First-principles data

bare Ir(111), surface Ir atom (bonded to 9 Ir, and to Cu of the adsorbate; level with the adsorbate-free surface's top heavy atom; one of 3 alike) beside the adsorbed product of the step Cu(acac)2 → Cu(acac)* + acac*, coverage 0.98 per nm² | r²SCAN on r²SCAN+rVV10 geometries (remark: the product may have lower forms) | ground-state Bader charge of Ir: -0.10 e | Bader charge of Ir with the core hole (hole charge included): -0.26 e